DFT results

[DFT-HSE06] cubic ZrCa6Se8 (space group #225), +1.2% equibiaxial strain in (111): calculated band gap = 2.52 eV